DFT results

compound  symmetry  system  theory  remark  result
wurtzite AlN with 12.5% Ga and 12.5% Y on the cation sublattice  -  fully relaxed, single Al36Ga6Y6N48 SQS  r2SCAN+rVV10  not checked against measurements  a 3.201 angstrom; c 5.088 angstrom
Ru(0001) fully covered with fcc-site H  -  N atom (bonded to 2 H and N) of intact adsorbed N2H4, areal coverage of 0.99 per square nanometer  PBEsol ΔSCF on r2SCAN+rVV10 geometries  -  N 1s core-level binding energy relative to E_F (calibrated against one experimental peak) 399.75 eV
bare TiN(100) surface  -  bis(cyclopentadienyl)ruthenium adsorbed on a full inhibitor layer of acetylacetone (enol) (bound by Hacac → C5H7O2* + ½ H2; 3.4 per nm²), less one molecule per cell,, cell footprint 1.78 nm²  transition-state theory on rev-vdW-DF2//r2SCAN+rVV10  not checked against measurements; with estimated vibrations  activation energy for molecular desorption from the Arrhenius equation at 250 °C 0.36 eV; log10 k_des (k_des in s⁻¹) for desorption of the intact molecule at 150 °C 11.9; log10 k_des (k_des in s⁻¹) for desorption of the intact molecule at 250 °C 12.8
gas-phase reaction of Mo(CO)5 with SiH2Cl2 giving the oxidative-addition product MoH(SiHCl2)(CO)5  -  -  transition-state theory with Eckart tunneling on PBE0-D3(BJ)//ωB97X-D3(BJ) (ωB97X-V for some structures)  the same calculation in ωB97M-V missed its lab check on rates; in ωB97M-V at 300 °C it's limited by collisions, so only an upper bound; overstated, as the saddle lies below the reactants; may be far slower at low pressure; another path may be far faster  log10 rate constant (cm3 molecule-1 s-1, 100 °C, high-P limit) -9.6; log10 rate constant (cm3 molecule-1 s-1, 200 °C, high-P limit) -9.5; log10 rate constant (cm3 molecule-1 s-1, 300 °C, high-P limit) -9.6; log10 rate constant (cm3 molecule-1 s-1, 400 °C, high-P limit) -9.8
rhombohedral La2Rh7  R-3m  geometry optimized at the r²SCAN level  HSE06 + Boltzmann transport with a constant mean free path  the same calculation in r2SCAN missed its lab check; so anisotropic that a polycrystal's value can lie far from the mean  low-field Hall coefficient R_0 for H ∥ a at T = 295 K 0.545 ×10⁻¹⁰ m³/C; low-field ordinary R_H (295 K, H ∥ c) 2.45 ×10⁻¹⁰ m³/C; orientationally averaged weak-field ordinary Hall coefficient at 295 K 1.18 ×10⁻¹⁰ m³/C
wurtzite ZnO with 4.17% Li and 4.17% Sc on the cation sublattice  -  zero external stress, random alloy modelled by one Zn44Li2Sc2O48 SQS, no domain walls  r2SCAN  not checked against measurements  stress-form piezoelectric constant (e33) 1.33 C m⁻²; stress-form piezoelectric constant (e31) -0.63 C m⁻²; stress-form piezoelectric constant (e15) -0.47 C m⁻²; effective piezoelectric stress coefficient e31,f of a clamped film -1.34 C m⁻²
bare NiAl(110)  -  F atom (bonded to C; one of 2 alike) of intact adsorbed CF2, coverage 1.08 per nm²  r2SCAN ΔSCF on r2SCAN+rVV10 geometries  not checked against measurements; at best metastable, as a reacted form is lower  ΔE_B(F 1s) relative to C-bonded F in CF2 gas with the surface's pre-adsorption work function added -3.86 eV; initial-state contribution to the fluorine 1s chemical shift from fluorine bonded to carbon in CF2 vapour, corrected by adding the adsorbate-free substrate's work function -0.15 eV; final-state relaxation contribution to the F 1s chemical shift from fluorine bonded to carbon in the free CF2 molecule, vacuum-referenced by adding the adsorbate-free surface's work function -3.71 eV
Mo adatom on W(2 ML)/Mo(110), pseudomorphic  -  -  RPBE  not checked against measurements; the added element's arrangement is assumed  lowest-barrier direction's hop activation energy 0.761 eV
gaseous WOBr3⁻  -  anion of: tribromooxotungsten  ωB97M-V//ωB97X-D3(BJ)  -  spin multiplicity of the lowest electronic state 3
GeH4 adsorbate on a bare germanium (100) substrate, p(2×2) buckled-dimer surface  -  adsorbed as the whole molecule, 0.78 per square nanometre  rev-vdW-DF2//r2SCAN+rVV10  the same calculation in r2SCAN+rVV10 missed its lab check; at best metastable, as a reacted form is lower in r2SCAN+rVV10  adsorption energy (negative if bound) -0.30 eV
amorphous InGaZnO4  -  In atom (bonded to 5 O; 3.13 Å from the defect) at interstitial H (charge -1; as H on metal; nearest metals In at 1.7 Å, Ga at 2.4 Å, In at 2.6 Å, In at 3.1 Å and In at 3.2 Å)  r2SCAN  such values missed their lab check, which had only other elements; a learned potential made the glass; usually not the lowest form at this charge  indium-115 quadrupolar coupling C_Q -167 MHz; η (EFG) 0.42
niobium-doped 2H-MoS2 (P63/mmc) at a doping level of 3.7×10²⁰ atoms/cm³ (2% Mo-site substitution)  -  periodically doped bulk layered solid, neutral dopants, cell held at the pristine r2SCAN+rVV10 size and shape, no spin-orbit interaction  r2SCAN on r2SCAN+rVV10 geometries  not checked against measurements  ΔE_V on doping (host-core aligned) 0.041 eV; Bloch spectral weight of the VB edge 97 %; fraction of the valence band edge state on niobium 1.7 %; conduction-band shift ΔE_c relative to the undoped crystal, aligned at the host cores 0.017 eV; unfolded weight at the conduction band edge E_c 98 %; projection of the CBM state onto Nb 0.3 %
gas-phase silylation Rh(acac)(cod) + Si2H6 → Rh(SiH3)(cod) + SiH3OC(CH3)(CHC(CH3)(O))  -  acac: acetylacetonate, cod: 1,5-cyclooctadiene  r2SCAN-D4//ωB97X-D3(BJ)  not checked against measurements; a far lower saddle may exist  singlet TS enthalpy at 298 K with respect to the isolated reactants (step 2 of 2) 41.2 kJ/mol
CCCCC adsorbed on Si-terminated Mo3Si(110)  -  -  optB88-vdW//rev-vdW-DF2  the same calculation in rev-vdW-DF2 missed its lab check  reaction energy of formation from gaseous CH4 and gaseous H2 8.48 eV
monoclinic polymorph of HfO2 (space group P21/c)  -  polar-phase (101) in-plane lattice, ε_∥ = 0%, this phase in its lowest-energy epitaxial orientation  HSE06 on r2SCAN+rVV10 geometries  not checked against measurements; the monoclinic phase is strongly distorted  energy relative to the polar o-phase (Pca2_1) film 25.4 meV per formula unit
SiH2(NH2)–NHSiH3 + HF reaction in water (Si–N cleavage, cluster model of H-rich nitride or polysilazane)  -  3 additional explicit water molecules, 1 M etchant, associative mechanism  ωB97M-V/C-PCM//B3LYP-D4  this method missed its lab check; probably overstates the barrier, as another protonated group would leave first; ωB97M-V's Si-N barriers are far below those from measured etch rates  ΔG‡ at 25 °C (maximum rise in G from the reactants or any prior minimum) 63.2 kJ/mol; log10(k_Eyring/s⁻¹) per bond at 25 °C with 1 mol/L etchant 1.7